First-principles data

Calculations on monoclinic ZrSiGeO₆ [P2] with PBEsol (remark: doubtful: the cell and its end members may not have kept one structure) yield an alloy formation enthalpy from the C222 parent compounds ZrSi₂O₆ and ZrGe₂O₆ of 3.686 meV atom⁻¹.